Calculated properties

[HSE] monoclinic HfO2 (space group P2_1/c), N_{O}–Al_{Hf} complex, charge -1, spin 1/2, on the O site with 3 Hf at a mean 2.08 Å, about C1 symmetry, nucleus: O with 3 Hf at 2.04 to 2.14 Å, 2.81 Å from the atom with the most spin (remark: this charge is never the stable one): oxygen-17 hyperfine interaction tensor eigenvalue closest to zero = -6.25 MHz, intermediate-magnitude principal value of the ¹⁷O hyperfine tensor = -6.49 MHz, oxygen-17 hyperfine interaction tensor eigenvalue farthest from zero = -21.2 MHz, A_iso^core(¹⁷O) = 3.90 MHz
[HSE] alpha-Al2O3 (space group R-3c), C on Al's site next to a vacancy of O, charge 0, spin 1/2, about C1 symmetry, nucleus: O with 4 Al at 1.80 to 2.03 Å, 2.41 Å from the atom with the most spin (remark: this charge is never the stable one): oxygen-17 hyperfine interaction tensor eigenvalue closest to zero = -9.68 MHz, intermediate-magnitude principal value of the ¹⁷O hyperfine tensor = -10.0 MHz, oxygen-17 hyperfine interaction tensor eigenvalue farthest from zero = -29.2 MHz, A_iso^core(¹⁷O) = 4.85 MHz
[HSE] alpha-quartz SiO2 (space group P3_221), Os_{Si} center, charge +1, spin 1/2, about C2 symmetry, nucleus: O with 1 Si at 1.67 Å and 1 Os at 1.83 Å, 1.83 Å from the atom with the most spin, mean of 2 alike: oxygen-17 hyperfine interaction tensor eigenvalue closest to zero = 6.23 MHz, intermediate-magnitude principal value of the ¹⁷O hyperfine tensor = 13.4 MHz, oxygen-17 hyperfine interaction tensor eigenvalue farthest from zero = -43.6 MHz, A_iso^core(¹⁷O) = 11.1 MHz